wurtzite AlN with Ca on 8.33% of the cation sites and Zr on 8.33% of the cation sites, (0001) film at +1% biaxial strain, one quasi-random Al40Ca4Zr4N48 cell
functional: r²SCAN+rVV10
mean Born effective charge of N (perpendicular to c): -2.65 e
mean Born effective charge of N (along c): -2.83 e

Si(100)-(2×1), with one OH and one H on each dimer, and every OH on the same side of the row, reaction O-H* + SiH2Cl2 → O-SiH2Cl* + HCl (first ligand exchange), 1.18 nm² cell
functional: transition-state theory on HSE06-D3(BJ)//r²SCAN+rVV10 with a CCSD(T) cluster correction
remark: r2SCAN+rVV10 missed its lab check on barriers
log10 of the rate constant of crossing the barrier in s⁻¹ (from the adsorbed state, 300 °C): 6.9
log10 of the rate constant of crossing the barrier in s⁻¹ (from the adsorbed state, 400 °C): 7.6

non-crystalline Ta2O5 with 4.7 surface OH groups per square nanometer, reaction [C4H9O3P]H* + MoO2Cl2 → [C4H9O3P]MoO2Cl* + HCl at a full inhibitor layer of butylphosphonic acid (bound by BuPO3H2 + OH* → PC4H10O3* + H2O; 4.7 per nm²), 1.27 nm² periodic slab model
functional: r²SCAN+rVV10
remark: not checked against measurements; one patch of a glass that a learned potential made; the slab has a lower form
transition-state energy (relative to the separated reactants): 0.53 eV
activation barrier (from the adsorbed state): 1.01 eV
reaction energy (from the separated reactants to the adsorbed products): 0.46 eV
reaction energy (from the separated reactants to the separated products): 0.17 eV

clean (0001) surface of ruthenium, reaction HfCpCl3 → Hf(C5H5)Cl2* + Cl* (HfCpCl3 = trichloro(cyclopentadienyl)hafnium) at a full inhibitor layer of aniline (bound by aniline → C6H6N* + ½ H2; 1.9 per nm²), 1.57 nm² periodic slab model
functional: optB88-vdW//r²SCAN+rVV10
remark: not checked against measurements; the inhibitors move aside, over an unknown barrier
reaction energy (from the separated reactants to the adsorbed products): -1.25 eV

the gas-phase reaction Fe(dmbd)(CO)3 → Fe(CO)3 + dmbd, dmbd: 2,3-dimethylbutadiene
functional: PBE0-D3(BJ)
shortest Fe-C distance to the leaving ligand in the reactant: 2.054 Å
longest Fe-C distance to the leaving ligand in the reactant: 2.066 Å
total Wiberg-Mayer bond order to the leaving ligand: 1.45
Bader charge on the leaving ligand in the reactant: -0.25 e
electronic dissociation energy to unrelaxed fragments: 449 kJ/mol

tetragonal MoSi2 in I4/mmm, free-standing (110) slab, 0.45 nm thick,, 2 monolayers
functional: r²SCAN
relaxed interlayer spacing (layers 1 and 2 from the top): 2.170 Å

lithium adatom on a single layer of InSe in vacuum, with no substrate
functional: r²SCAN+rVV10
remark: depends on the cell's size; such values missed their lab check
transition level above valence band (0/-1): 2.32 eV
transition level below conduction band (0/-1): -0.25 eV
transition level relative to the vacuum level (0/-1): -3.95 eV

free-standing (001) slab of polar orthorhombic (Pca21) Hf0.5Zr0.5O2 with 6 cation layers, polarization along the c axis, alternating Hf/Zr layers, NH2⁻ added to the positive side and H⁺ to the negative side, 1 of each per 26 Å² surface cell
functional: r²SCAN+rVV10
remark: not checked against measurements
mean cation Bader charge in cation layer 1 (counted from the polarization's positive face): 2.61 e
mean cation Bader charge in cation layer 2 (counted from the polarization's positive face): 2.67 e
mean cation Bader charge in cation layer 3 (counted from the polarization's positive face): 2.67 e
mean cation Bader charge in cation layer 4 (counted from the polarization's positive face): 2.67 e
mean cation Bader charge in cation layer 5 (counted from the polarization's positive face): 2.67 e
mean cation Bader charge in cation layer 6 (counted from the polarization's positive face): 2.62 e

tetragonal Ru2Al3 in I4/mmm, Ti_{Al}, 2a sublattice of Al
functional: PBEsol + defect scattering theory
remark: not checked against measurements
residual resistivity in the dilute limit (averaged over directions): 23.9 μΩ cm per at.%

one Pd atom on free-standing pristine monolayer 1T-ZrS2
functional: r²SCAN+rVV10
remark: this method missed its lab check; may not be converged
energy relative to the free atom (at the transition state for passing through): -1.23 eV
energy relative to bulk Pd (at the transition state for passing through): 3.21 eV

a-In-Zn-O (cation ratio In:Zn = 2:1), O atom (bonded to 3 In and 1 Zn at 2.10 to 2.36 Å), undefected host, quenched structure no. 2
functional: r²SCAN with semicore states
remark: such values missed their lab check; a learned potential made the glass
quadrupole coupling C_Q of ¹⁷O: 2.30 MHz

peroxide state of self-trapped holes (charge +2) in amorphous In-Ga oxide with cation ratio In:Ga = 1:2, localized within a few Å of a VBM O site, initial d(O–Ga) = 1.85, 1.89, 1.92 Å, EF = E_CBM, vs. the pristine film
functional: DD-PBE0
remark: a learned potential made the glass; not checked against measurements, and a related check on crystals missed; one site in one model
formation energy (charge +2): 4.41 eV

non-crystalline Al2O3 with 7.2 surface OH groups per square nanometer, MoCl5 adsorbed on a full inhibitor layer of methanesulfonic acid (bound by MeSO3H + OH* → CH3SO3* + H2O; 3.6 per nm²), 1.11 nm² periodic slab model
functional: rev-vdW-DF2//r²SCAN+rVV10
remark: not checked against measurements; one patch of a glass that a learned potential made; the slab has a lower form
molecular adsorption energy (negative if bound): -0.86 eV

Hf on Mo's site in free-standing monolayer 2H-MoSe2
functional: r²SCAN+rVV10+SOC
remark: such values missed their lab check
transition level above valence band (+1/0): -0.24 eV
transition level below conduction band (+1/0): 1.70 eV
transition level relative to the vacuum level (+1/0): -5.72 eV
transition level above valence band (0/-1): 0.53 eV
transition level below conduction band (0/-1): 0.93 eV
transition level relative to the vacuum level (0/-1): -4.95 eV

interstitial H in amorphous In-Ga-Zn oxide (In:Ga:Zn = 3:2:1), 174-atom sample no. 7
functional: DD-PBE0 + transition-state theory with r²SCAN prefactors
remark: a learned potential made the glass; the activation energy is too high, to judge by measurements
activation energy of the defect's diffusivity (charge +1, 100 to 400 °C): 1.37 eV
log10 of the diffusivity's Arrhenius prefactor in cm²/s (charge +1, 100 to 400 °C): -0.7

aqueous conversion of [Mn(C2H3N3)(H2O)5]²⁺ (octahedral, sextet, ligand bound by 1 ring N, protonated at ring N) to [Mn(C2H3N3)(H2O)4]²⁺ (trigonal bipyramidal, sextet, ligand bound by 1 ring N, protonated at ring N), balanced by liquid water; ligand, in any protonation state: 1,2,4-triazole
functional: ωB97M-V/SMD//B3LYP-D4 with no outer waters
remark: not checked against measurements
standard Gibbs energy change at 25 °C: 17.1 kJ/mol